How well do first-principles methods describe CoI2 (P-3m1)?

Formation energy. Calculations give -0.327 eV/atom with rev-vdW-DF2. In the lab it is -88.7 kJ/mol, or -0.306 eV/atom (formation enthalpy, 298 K), -21 kcal/mol, or -0.304 eV/atom (formation enthalpy, CdI2 type, 298 K) and -22.2 kcal/mol, or -0.321 eV/atom (formation enthalpy, 298 K).